Computed values

Calculations on Si3H8 adsorbed on Si-terminated MnP-type RhSi(011) (axes b < a < c) precovered with 4.4 CH2CHCH2 per nm² (in-plane cell area 1.58 nm²) with rev-vdW-DF2 yield a max. Si-H bond length (adsorbate) of 1.50 Å and a d(Si–Si) in the adsorbate of 2.35 Å.
With rev-vdW-DF2, we obtain for Si2H6 on acac-precovered Rh(211) (1.7 acac/nm²) (1.78 nm² cell, acac: acetylacetonate) (remark: it may split as it lands) a max. Si-H bond length (adsorbate) of 1.50 Å and a d(Si–Si) in the adsorbate of 2.35 Å.